GGA-PBEsol gives the (100) surface of Cr3Fe4 in C2/m (4.1 Å film) (remark: doubtful) a γ_surf of 3.68 J m-2.
GGA-PBEsol predicts that TaVC2(1 1 0) surface in P4/mmm, tetragonal (8.6 Å film) has a γ_surf of 1.58 J m-2.
r2SCAN+rVV10 gives ZrO2(1 0 0) surface in Pca2_1, orthorhombic (13.3 Å film) a γ_surf of 1.76 J m-2. When ZrO2 (monoclinic, P21/c) is measured, the mean surface energy is 3.4 J/m² (surface enthalpy, anhydrous surface, averaged over facets, calorimetry on nanoparticles).
PET-MAD-S 1.6 (machine-learned potential) gives BaPtZnGa(11-20) surface in R3m, rhombohedral (4.4 Å film) a γ_surf of 0.75 J m-2.
revPBE+D3(BJ) gives the (11-20) surface of MgGeN2 in P3m1 (6.4 Å film) (remark: doubtful: it includes the strain energy of another functional's geometry) a γ_surf of 1.70 J m-2.
PET-OMAD-S (machine-learned potential) predicts that the (11-20) surface of RbBa2PCl2 in P-6m2 (4.5 Å film) has a γ_surf of 0.33 J m-2.
PW91 predicts that W2Mo(0 0 1) surface in I4/mmm, tetragonal (4.7 Å film) (remark: doubtful: it includes the strain energy of another functional's geometry) has a γ_surf of 4.07 J m-2.
LDA gives Co2AsSb(0 1 0) surface in Cm, monoclinic (16.4 Å film) (remark: doubtful: it includes the strain energy of another functional's geometry) a γ_surf of 1.59 J m-2.
MEAM (force field) gives the (010) surface of TiAl2 in Cmmm (12.2 Å film) a γ_surf of 1.93 J m-2.
r²SCAN gives the (11-20) surface of Ti2SeS in P-6m2 (11.5 Å film) a γ_surf of 1.08 J m-2.
GGA-PBEsol gives In2AlP3(0 1 0) surface in Cc, monoclinic (6.1 Å film) a γ_surf of 0.87 J m-2.
GGA-PBE predicts that CoAuSi2(1 0 0) surface in Pmn2_1, orthorhombic (10.5 Å film) has a γ_surf of 1.30 J m-2.
GGA-PBE predicts that the (100) surface of Ge4S3Se5 in C2 (15.3 Å film) has a γ_surf of 0.28 J m-2.
SCAN gives ε-FeSi(0 0 1) surface (8.8 Å film) (remark: doubtful: it includes the strain energy of another functional's geometry) a γ_surf of 2.87 J m-2.
PET-OMat-S (machine-learned potential) gives SrGa2In2(0 1 0) surface in Imm2, orthorhombic (4.9 Å film) a γ_surf of 0.48 J m-2.
GGA-PBEsol gives orthorhombic PtGe(0 0 1) surface (9.1 Å film) a γ_surf of 1.37 J m-2.